Calculated properties

1. hydroxylated ZrO2(001) of the monoclinic phase, with 7.5 bridging OH groups per nm², reaction O-H* + ZnEt2 → O-ZnEt* + C2H6 (first ligand exchange), 1.07 nm² cell: r²SCAN+rVV10 saddle-point distance R(H···C) of the bond formed in the reaction 1.44 Å, saddle-point distance R(Zn···O) of the bond formed in the reaction 3.03 Å, TS bond length of the scissile O-H bond 1.23 Å, TS bond length of the scissile Zn-C bond 2.13 Å, lower bound on the imaginary frequency of the transition state 1118 cm^-1
2. hydroxylated monoclinic HfO2(-111), with 2.3 terminal OH and 2.3 bridging OH per nm², reaction O-H* + O-GaMe2* → (O)2GaMe* + CH4 (later ligand exchange; following O-H* + GaMe3 → O-GaMe2* + CH4; the grafted Ga is bonded to one O and one OH of the surface), 1.31 nm² cell: r²SCAN+rVV10 saddle-point distance R(H···C) of the bond formed in the reaction 1.41 Å, TS bond length of the scissile O-H bond 1.28 Å, TS bond length of the scissile Ga-C bond 2.23 Å, lower bound on the imaginary frequency of the transition state 1412 cm^-1
3. α-cristobalite SiO2(101) with 4.9 single silanols per nm², reaction O-Ni(C5H5)* + HCOOH → O-Ni(O2CH)* + CpH (co-reactant's ligand exchange; following O-H* + NiCp2 → O-Ni(C5H5)* + CpH; the grafted Ni is bonded to one O of the surface), 1.63 nm² cell: r²SCAN+rVV10 R(H-C) in the transition-state geometry, new bond 1.39 Å, R(Ni-O) in the transition-state geometry, new bond 1.91 Å, d(O–H) at the TS (bond cleaved) 1.33 Å, TS bond length r(Ni–C), shortest of 5 bonds broken in the reaction 2.03 Å, TS bond length r(Ni–C), longest of 5 bonds broken in the reaction 2.22 Å, lower bound on the imaginary frequency of the transition state 1229 cm^-1